First-principles data

Si(111), with one F on each top Si atom, etch step (*Si)2SiF2 + H2O(g) → (*Si)SiF2(OH) + *SiH (H2O breaking the Si-Si back bond; once the site has reacted with 1 F2), 1.15 nm² cell by r2SCAN+rVV10 (remark: an adsorbed atom starts beneath the surface; the saddle covers only a later part of the step) → Si-O distance at the transition state (a bond that the reaction forms) 1.78 Å, Si-H distance at the transition state (a bond that the reaction forms) 2.44 Å, O-H distance at the transition state (a bond that the reaction breaks) 0.99 Å, Si-Si distance at the transition state (a bond that the reaction breaks) 3.80 Å, lower bound on the transition state's imaginary frequency 206 cm-1
Si0.5Ge0.5(100)-(2×1), with one H on each dimer atom, etch step (*Ge)2(*GeH)Si(OH) + H2O(g) + H2O(g) → (*Ge)(*GeH)Si(OH)2 + *GeH + H2O(g) (H2O breaking the Si-Ge back bond, with a second H2O as the proton's relay), at the Si that starts bonded to O at 1.66, Ge at 2.39, Ge at 2.39 and Ge at 2.46 Å, whose 2.39 Å bond breaks, 1.22 nm² cell by r2SCAN+rVV10 (remark: one random arrangement of the alloy) → Si-O distance at the transition state (a bond that the reaction forms) 1.70 Å, O-H distance at the transition state (a bond that the reaction forms) 1.02 Å, Ge-H distance at the transition state (a bond that the reaction forms) 1.83 Å, O-H distance at the transition state (a bond that the reaction breaks, shorter of two) 1.20 Å, O-H distance at the transition state (a bond that the reaction breaks, longer of two) 1.52 Å, Si-Ge distance at the transition state (a bond that the reaction breaks) 3.50 Å
amorphous SiO2 with 4.1 OH per nm², etch step (*O)3SiF + H2O(g) → (*O)2SiF(OH) + *OH (H2O breaking the Si-O back bond), at a site where one Si atom starts bonded to F at 1.59, O at 1.60, O at 1.63, O at 1.63 Å, 1.45 nm² cell by r2SCAN+rVV10 (remark: one patch of a glass that a learned potential made; one site of one small amorphous model; the reference surface relaxed to a lower form; the surface is metastable, as it has a lower form) → Si-O distance at the transition state (a bond that the reaction forms) 1.79 Å, O-H distance at the transition state (a bond that the reaction forms) 1.47 Å, O-H distance at the transition state (a bond that the reaction breaks) 1.05 Å, Si-O distance at the transition state (a bond that the reaction breaks) 2.16 Å, lower bound on the transition state's imaginary frequency 330 cm-1
(0001) surface of β-Si3N4 with 6.0 OH and 6.0 NH groups per square nanometre, reaction C3H9Si* + H2O → C3H10OSi + H* at a full inhibitor layer of (dimethylamino)trimethylsilane (bound by SiMe3(NMe2) + H* → SiC3H9* + C2H7N; 2.0 per nm²), slab cell with a surface area of 1.50 nm² by r2SCAN+rVV10 (remark: the slab has a lower form) → Si-O distance at the transition state (a bond that the reaction forms) 1.84 Å, H-O distance at the transition state (a bond that the reaction forms) 1.63 Å, O-H distance at the transition state (a bond that the reaction breaks) 1.01 Å, Si-O distance at the transition state (a bond that the reaction breaks) 2.12 Å, lower bound on the transition state's imaginary frequency 221 cm-1, zero-point correction to the transition-state energy (relative to the separated reactants) 0.08 eV